First-principles data

With DFT (r2SCAN), we obtain for TiTaInC (titanium tantalum indium carbide) (P6<sub>3</sub>mc) (fixed TiVInC cell) a mean nearest-neighbour (NN) spacing of 2.297 angstrom and an average distance from the Ta site to its 3 nearest neighbors of 2.159 angstrom.